Simulation summary

| Formula | Space group | Case | Theory | Remark | Result | lab value |
|---|---|---|---|---|---|---|
| 700 °C-grown Ge with 10^20.42/cm³ Ga doping | - | - | VASP (PBEsol) | an upper limit | log10 of the compensating charge concentration in cm⁻³ 12 | - |
| CaIr$_2$Al$_2$ | P4/nmm | - | GGA-PBE | - | volume per atom 18 Å³/atom | - |
| alpha-TiNBr | Pmmn | - | r²SCAN+rVV10 | - | density 4.31 g cm⁻³; cohesive energy E$_c$ 5.37 eV/atom | - |
| LiSi$_2$N$_3$ | Cmc2$_1$ | - | r²SCAN | - | density 3.00 g cm⁻³; energy above the convex hull of competing phases -108 meV/atom; cohesive energy E$_c$ 5.54 eV/atom | - |
| Mg$_2$Pt(101) surface | I4/mcm | - | r²SCAN | - | surface energy 1.2 J/m^2 | - |
| Ba$_3$BN$_3$ | P4/mmm | - | r²SCAN | - | density 5.23 g cm⁻³; cohesive energy E$_c$ 4.81 eV/atom | - |
| AcGaO$_3$ | R$\bar{3}$c | - | r²SCAN | - | density 9.30 g cm⁻³; energy above the convex hull of competing phases -46 meV/atom; cohesive energy E$_c$ 5.94 eV/atom | - |
| SrAs$_2$O$_6$ | P$\bar{3}$1m | - | rev-vdW-DF2 | - | density 4.86 g cm⁻³ | - |
| Be-doped (10^19.12 cm⁻³) GaP alloyed with 41% GaAs and grown at 920 °C with an anion share of 0.55 | - | - | HSE (33% exact exchange) with charged-cell correction | - | acceptor level measured from the valence-band edge 0.0315 eV | - |
| crystal of CuScO$_2$ with magnesium doping of 10^19.4 per cm³, thermally annealed at 600 °C following 600 °C growth at anion share 0.2 and copper share 0.5 under hydrogen at 10^−1.5 bar | - | - | VASP (PBEsol with hybrid band edges) | hydrogen from H2 or its compound with the anion, whichever gives it the lower chemical potential | log10 of the free hole concentration p in cm⁻³ 18.32; log10 of the compensating charge concentration in cm⁻³ 18; dopant supersaturation 0.105 eV | - |
| cubic perovskite AgMgF$_3$(110) surface | - | - | r²SCAN | may be polar | surface energy 1.8 J/m^2 | - |
| Li7O2I3 | I4/mmm | (001) surface | r²SCAN+D4 | - | ionisation energy 6.1 eV | - |
| Li$_2$InGaS$_4$ | P2$_1$ | - | r²SCAN | - | density 3.16 g cm⁻³; energy above the convex hull of competing phases 3 meV/atom; cohesive energy E$_c$ 3.69 eV/atom | - |
| spinel HgAl$_2$S$_4$ | - | - | r²SCAN | - | density 4.63 g cm⁻³; energy above the convex hull of competing phases 19 meV/atom; cohesive energy E$_c$ 3.75 eV/atom | density 4.68 g/cm³ (spinel, metastable high-pressure phase, X-ray density) |
| L12 NbRh$_3$ | - | - | GGA-PBE | - | total magnetic moment per atom 0.0 Bohr magnetons per atom | - |
| YMgIn(11$\bar{2}$0) surface | P$\bar{6}$2m | - | GGA-PBE | - | surface energy 1.0 J/m^2 | - |